compound	symmetry	case	functional	remark	result
SnZnAg2Te4	I-4	F replacing Te (F_Te), growth conditions most conducive to defect formation	r2SCAN+rVV10 with HSE06 band edges	-	formation energy with the Fermi level at midgap 1.64 eV
monoclinic ZrO2	P21/c	complex of Ti replacing Zr and a F interstitial defect (Ti_Zr–F_i)	HSE06	Ti_Zr–F_i can rearrange into a lower defect; shallow levels aren't counted	lowest stable charge state -2 e
L12 Rh3Ta(111) surface	-	Rh3Ta termination above Rh3Ta	r²SCAN	-	surface energy 2.61 J m-2
MgBaTe2O7(010) surface	Ama2	Ba termination above 2 O, from the bulk band edges	HSE06	-	ionization potential (IP) 6.07 eV
Pt2TlSe3	P-3m1	O replacing Se (O_Se), growth conditions most conducive to defect formation	r2SCAN with HSE06 band edges	-	formation energy with the Fermi level at midgap 0.83 eV
ordered Mg0.75Zn0.25Se	P-43m	-	r2SCAN+rVV10	-	ΔEf -1.28 eV per atom
K2NiF4-type MnK2F4(110) surface	-	a half layer of F termination above K2MnF2	r2SCAN+U	-	surface energy 0.42 J m-2
wurtzite GaN	P63mc	complex of Li replacing Ga and P replacing N (Li_Ga–P_N)	HSE06	Li_Ga–P_N(+4) can rearrange into a lower defect; Li_Ga–P_N(+4) has rearranged away from the named sites; Li_Ga–P_N can rearrange into a lower defect	Eb ((Li_Ga-P_N)^•••• from Li_Ga^• + P_N^• + 2 h⁺, positive if bound) 4.45 eV
1T-ZrSe2(0001) surface	P-3m1	Se termination above Zr	r2SCAN+rVV10	-	E_cleav 20.1 meV/Å²; direction-averaged surface stress (tensile positive) -0.1 N/m
AgPbAsS3	P21/c	N on S's site, site 4e at 0.38 0.72 0.64	r2SCAN with HSE06 band edges	-	unpaired electron count at charge +1 0.00; unpaired electron count at charge 0 1; unpaired electron count at charge -1 0.00
Cd4TeSe2S	I-42m	F replacing Se (F_Se)	HSE06	-	(+1/0) CTL above the VBM 1.54 eV; (+1/0) CTL below the CBM 0.02 eV
Nb8SrO14(110) surface	Pbam	a half layer of Sr2O2 termination above Nb, from the bulk band edges	r²SCAN	-	ionization potential (IP) 3.94 eV